First-principles data

Compound	Symmetry	System	Theory	Volume [Å³/atom]
ilmenite-type ZnSnO3	R-3	-	SevenNet-0 (machine-learned potential)	11.9
ordered Mg0.4Hg0.6Se0.6Te0.4	R3m	-1.5% biaxial strain in the (0001) plane	r²SCAN	30.2
ordered CdSe0.5S0.5	Cmmm	-	GAM	30.6
TiTa5	C2/m	-	GGA-PBEsol	17.5
HfGeSe4	I41/a	+1.2% uniaxial strain along [100]	r²SCAN	22.9
MoNiAl2	P4/mmm	-	GGA-PBEsol	13.4
Ru4ZrGe3	Im-3m	-	HSEsol	13.9
ZrNbCO	P4/mmm	-	SCAN+rVV10	11.6
Sr6As3I2Cl	C2/m	-	r²SCAN	34.8
CaYTeSe	Cm	-	r²SCAN	27.5
PdCu6Zn	P4/mmm	-	r²SCAN	12.2
AuZn5	P-62m	-1.5% biaxial strain in the (0001) plane	HSE06	14.8